Compound, Space group, Method, Reflectivity (450 nm) [%], Reflectivity (550 nm) [%], Reflectivity (633 nm) [%], Reflectivity (650 nm) [%]
BaPdPtGa2, P4/nmm, DFT-r2SCAN, 44, 62, 62, 63
La3Ni2Rh2Ge4, Immm, DFT-r2SCAN, 47, 43, 47, 49
CaPd3Cu2, P6/mmm, DFT-r2SCAN, 57, 59, 62, 63
Ba5AuIn4, P4/mmm, DFT-r2SCAN, 57, 63, 62, 62